DFT results

InGaZnO4 (amorphous, quench rate = 270 K/ps), In atom (bonded to 5 O at 2.04 to 2.41 Å), quenched structure 6, no defects by r²SCAN (remark: such values missed their lab check, which had only other elements; a learned potential made the glass) -> C_Q (e²qQ/h) of ¹¹⁵In 238 MHz, ηQ 0.76